Crystal; Symmetry; System; Functional; Density of states within about 0.4 eV of the Fermi level [states/eV per atom]
monoclinic Ag3Al5; P2/m, no. 10; neutral V_Al (next to 4 Ag and 8 Al), 32-atom simulation cell; optB88-vdW; 0.343